{"compound": "Be2 S1 Se1", "space_group": "I4̄2d", "system": "S-site Br, 1 out of 8", "method": "r2SCAN meta-GGA", "lattice parameter a [angstrom]": 5.048, "c-axis lattice parameter [angstrom]": 10.08, "⟨dNN⟩ (dopant site, 4-fold coordination) [angstrom]": 2.430, "ΔV/V (per-atom volumes) [%]": 1.587}
{"compound": "RuSn2", "space_group": "I4/mcm", "system": "Cd substituting for Ru, 1 in 8", "method": "r2SCAN meta-GGA", "lattice parameter a [angstrom]": 6.488, "c-axis lattice parameter [angstrom]": 5.745, "⟨dNN⟩ (dopant site, 10-fold coordination) [angstrom]": 2.933, "ΔV/V (per-atom volumes) [%]": 2.918}
{"compound": "WC-type MoN", "system": "Mo-site Zn, doped with 12.5% zinc", "method": "r2SCAN meta-GGA", "lattice parameter a [angstrom]": 2.869, "c-axis lattice parameter [angstrom]": 2.822, "⟨dNN⟩ (dopant site, 6-fold coordination) [angstrom]": 2.229, "ΔV/V (per-atom volumes) [%]": -0.166}
{"compound": "Ca1 Ga1 Ge1 Rh2", "space_group": "I4mm", "method": "r2SCAN meta-GGA", "lattice parameter a [angstrom]": 4.190, "c-axis lattice parameter [angstrom]": 10.24, "volumetric mass density [g cm⁻³]": 7.170, "avg. NN distance rNN [angstrom]": 2.591, "minimum interatomic distance [angstrom]": 2.419}